Compound; Symmetry; System; Method; Remark; Result
diamond cubic Si; Fd-3m; Ti on Si's site, charge -1, spin 1/2, about D2d symmetry, nucleus: Si with 4 Si at 2.35 to 2.36 Å, 5.95 Å from the atom with the most spin, mean of 4 alike; DD-PBE0 on HSE06 geometries; sensitive to the k-mesh; net spin on the atom (in its Voronoi cell) 0.000 electrons
the reaction Al(CH3CH(CH2)CH3)2(CH3)* → Al(CH3CH(CH2)CH3)(CH3)* + CH3CH(CH2)CH3* on Al-terminated Al3Ta(110); -; -; harmonic transition-state theory on optB88-vdW//rev-vdW-DF2; "the same calculation in rev-vdW-DF2 missed its lab check on barriers; a bond is so stretched that an adsorbate may be little more than its pieces; the saddle has no imaginary mode on a rigid slab; the path may not begin at the reactant's pose"; "log10 of the forward rate constant in s⁻¹ (200 °C) 8.6; log10 of the forward rate constant in s⁻¹ (300 °C) 9.2; log10 of the forward rate constant in s⁻¹ (400 °C) 9.7"
amorphous In-Zn oxide (In:Zn = 1:5); -; O atom (bonded to 1 In and 3 Zn at 1.94 to 2.20 Å), defect-free, quenched sample 1; r2SCAN with semicore states; "such values missed their lab check; a learned potential made the glass"; quadrupole coupling C_Q of ¹⁷O -2.63 MHz
o-HfO₂; Pca2₁; oxygen–hafnium divacancy (V(O)–V(Hf)), charge -3, spin 1/2, on the O site with 3 Hf at a mean 2.10 Å, about C1 symmetry, nucleus: Hf with 7 O at 2.04 to 2.27 Å, 3.52 Å from the atom with the most spin; DD-PBE0 on HSE06 geometries; the electron may be partly the host's own; net spin on the atom (in its Voronoi cell) 0.010 electrons
monolayer MoS₂ with an adsorbed Sb_6 cluster; -; non-reacted adsorption configuration; HSE06+D3(BJ)//r2SCAN+rVV10; "the same calculation in r2SCAN+rVV10 missed its lab check; the flat form isn't level"; energy of the heaped or upright form less the flat-lying form -1.85 eV
Ge-I; -; aluminum on a lattice site (Al(Ge)), ground-state structure at each charge state q; r2SCAN; -; isotropic principal value of the elastic dipole (positive if it expands the crystal) (charge -1, Fermi level at the valence band top) 1.0 eV
CNH* dissociation into NH* and C* on the Si-terminated CoSi₂(111) surface; -; -; optB88-vdW//rev-vdW-DF2; "the same calculation in rev-vdW-DF2 missed its lab check; the surface itself rearranges"; activation barrier from the adsorbed reactant 1.55 eV
Cl2 adsorbed on amorphous Si3N4 with 4.3 NH2 and 4.3 NH per nm²; -; coverage 0.86 per nm², intact; r2SCAN+rVV10; "one small patch, and a learned potential made the glass; the surface is metastable, as it has a lower form"; "shortest bond from adsorbate Cl to surface N 2.10 Å; shortest hydrogen bond (N-H···Cl, from the surface's H to the acceptor) 2.34 Å; largest change in Cl-Cl bond length on adsorption 0.277 Å"
low-density a-InGaZnO₄ (ρ = 5.24 g/cm³); -; "In atom (neighbours O at 2.00, 2.06, 2.11 and 2.14 Å; nearest metal Zn at 2.91 Å; 2.48 Å from the defect) at an O vacancy (charge +1; the missing O was bonded to 2 In and 1 Zn; nearest metals Zn at 1.9 Å, In at 2.3 Å, In at 2.5 Å, Ga at 3.1 Å and Ga at 3.8 Å)"; LAK on r2SCAN geometries; "not checked against measurements; a learned potential made the glass; the isotropic part lacks core polarization; this form is never the stable one in HSE06"; "isotropic ¹¹⁵In hyperfine coupling 51.0 MHz; principal ¹¹⁵In hyperfine value (smallest in size) 47.0 MHz; principal ¹¹⁵In hyperfine value (middle in size) 48.0 MHz; principal ¹¹⁵In hyperfine value (largest in size) 57.0 MHz"
amorphous Al2O3 with 7.2 OH per nm²; -; "reaction [C8H17S]* + MoO2Cl2 → Cl* + [C8H17S]MoO2Cl at a full inhibitor layer of 1-octanethiol (bound by OctSH + OH* → C8H17S* + H2O; 4.5 per nm²), less one molecule per cell,, 1.11 nm² cell, gas at 10 Pa"; transition-state theory on rev-vdW-DF2//r2SCAN+rVV10; "not checked against measurements; from a constrained structure, not a true saddle; one patch of a glass that a learned potential made; the slab has a lower form; the true top may be higher; with estimated vibrations"; "Arrhenius activation energy of the reaction from the adsorbed state (400 °C) 0.49 eV; log10 of the rate constant of the reaction from the adsorbed state in s⁻¹ (400 °C) 9.5; log10 of the reverse rate constant in s⁻¹ (400 °C) 9.9; log10 of the reaction probability per collision (400 °C) -3.5"
initially bare bixbyite Y2O3(111), after adsorbing 6.2 HCl per nm²; -; 1.94 nm² cell; r2SCAN+rVV10; a rebuilt layer, which a real surface needn't reach; "mean Bader charge (added H bonded to 1 O) 0.60 e; mean H-O bond length (added H bonded to 1 O) 0.971 Å"
SiMe3(OEt) adsorbed on TiN(111), with a full layer of O in the places of the next N, and H on one O in three; -; adsorbed as the whole molecule, 1.08 per square nanometre; r2SCAN+rVV10; an idealized termination; "deformation energy of the surface 0.04 eV; deformation energy of the adsorbate 0.05 eV; interaction energy of the deformed adsorbate and surface -1.08 eV; nonlocal dispersion term of the adsorption energy -0.49 eV"
an isolated pair of neutral Nb and Hg atoms; -; lowest electronic state found, the interaction energy over the bare nuclei's repulsion; scalar-relativistic r2SCAN; not checked against measurements; "screening function (2.4 Å apart) 1.03e-05; screening function (2.6 Å apart) -1.56e-05; screening function (2.8 Å apart) -2.54e-05"
polar o-HfO₂ with 50% of the cations replaced by Zr; -; cell relaxed to zero stress, single Hf₁₆Zr₁₆O₆₄ SQS, lowest-energy polarization inversion path found with no imposed uniformity, 32 f.u.; LDA; not checked against measurements; switching barrier 55.8 meV per formula unit
hydroxylated α-cristobalite SiO₂(101) with 4.9 single silanols per nm²; -; "reaction O-Hf(NEt2)3* + H2S → O-Hf(NEt2)2(SH)* + HNEt2 (co-reactant's ligand exchange; following O-H* + Hf(NEt2)4 → O-Hf(NEt2)3* + HNEt2; the grafted Hf is bonded to one O and one OH of the surface), 1.63 nm² slab cell"; r2SCAN+rVV10; -; "Bader charge of the reacting Hf atom at the transition state 2.53 e; Bader charge of the reacting N atom at the transition state -1.20 e; Bader charge of the reacting S atom at the transition state -0.46 e; Bader charge of the reacting H atom at the transition state 0.35 e"
Si dangling bond (backed by three O) with added H near the interface of SiO2 on Si(110); -; within non-crystalline SiO₂, 4.3 Å from interface no. 2; r2SCAN; "one site in one model; a lower structure may be missing; the same calculation in HSE06 missed its lab check"; "binding energy (positive if bound) relative to a free H atom (charge 0 before and after) 4.25 eV; binding energy (positive if bound) relative to a free H atom (Fermi level at the VBM of Si) 3.71 eV; binding energy (positive if bound) relative to a free H atom (Fermi level at mid-gap of Si) 4.09 eV; binding energy (positive if bound) relative to a free H atom (Fermi level at the CBM of Si) 4.25 eV"
In-Ga-O in the amorphous phase (In:Ga at. ratio 1:1); -; "In atom (bonded to 5 O and 1 H; to 6 O without the defect; 2.01 Å from the defect) at an O vacancy holding one H (charge +1; as H on metal; the missing O was bonded to 1 In and 2 Ga; nearest metals Ga at 1.7 Å, In at 2.2 Å, Ga at 2.8 Å, In at 3.4 Å and Ga at 3.6 Å)"; r2SCAN; "not checked against measurements; a learned potential made the glass; includes a lasting rearrangement of the glass; without the cell's charged background, about 0.2 eV higher per unit of positive charge; with the core hole its sign may differ"; "initial-state In 1s binding-energy shift (relative to its element's mean in the defect-free film) 0.23 eV; initial-state In 1s binding-energy shift (relative to the same atom without the defect) 0.54 eV"
the gas-phase reaction Al(SH)3 → Al(SH)2 + SH; -; -; ωB97M-V//PBE0-D3(BJ); not checked against measurements; "bond dissociation enthalpy at 298 K 393.4 kJ/mol; Gibbs energy of reaction at 298 K and 1 bar 348 kJ/mol; Gibbs energy of reaction at 500 K and 1 bar 317 kJ/mol; Gibbs energy of reaction at 700 K and 1 bar 286 kJ/mol"
rutile TiO₂; P4₂/mnm; silver interstitial defect (Agᵢ), at the chemical-potential limit giving the lowest formation energy, Δμ(Ag) = 0 eV (elemental reference); r2SCAN with HSE06 band edges; "a lower state may be missing; the guest may have taken a host atom's site; not checked against measurements"; "formation energy with Fermi level at valence band top (charge +2) 0.11 eV; formation energy with Fermi level at valence band top (charge +1) 1.59 eV; formation energy with Fermi level in mid gap 3.28 eV"
hcp Ru(0001) / C49 HfSi2(001) junction; -; stacking from bottom to top, 17:4 coincidence cell, strain ≤ 1.8%, close-packed rows rotated by 11° from one crystal to the next; PBEsol + spin-orbit coupling + Landauer transport; "the same calculation in r2SCAN missed its lab check on sharp joins of pure metals; an idealized interface; may not be converged"; "specific resistance 3.42 fΩ m²; mean electron reflection probability (incident from the lower Ru) 87.8 %; mean electron reflection probability (incident from the upper HfSi2) 51.4 %; Landauer conductance per area 0.2031 ×10¹⁵ S/m²"
Si vacancy near the HfO₂/Si(001) interface; -; at a depth of 8.5 Å in the Si from interface 1, between its upper (001) surface and HfO₂, site bound to 4 Si; r2SCAN; "one site in one model; one charge is only metastable; the defect moves or rebonds away from this site; not converged with the cell's size; the same calculation in HSE06 missed its lab check"; transition level above valence band of Si (-1/-2) 0.80 eV
cubic GaAs; F4̄3m; γ-line for a rigid shift of 1/2[11̄0] on the (111) plane, shuffle plane, 2% in-plane biaxial tension; PBEsol on r2SCAN geometries; not checked against measurements; unstable stacking fault energy (relaxed only along the normal) 1179 mJ/m²
substitutional silicon on the carbon site in the vicinity of the polar-face 4H-SiC/SiO₂ interface; -; depth 0.4 Å in 4H-SiC from interface 2, C-face (0001̄) 4H-SiC/SiO₂, 4-fold Si-coordinated site; HISS; "one site in one model; the same calculation in HSE06 missed its lab check"; effective correlation energy U (charge 0) 4.70 eV
cubic Ta; Im3̄m; under [100] uniaxial tensile stress; r2SCAN; -; "true tensile stress (at 15% tensile strain) 13.5 GPa; true tensile stress (at 16.4% tensile strain) 13.8 GPa; true tensile stress (at 17.5% tensile strain) 13.6 GPa; true tensile stress (at 18.1% tensile strain) 13.2 GPa; true tensile stress (at 18.8% tensile strain) 12.8 GPa; true tensile stress (at 20% tensile strain) 12.1 GPa"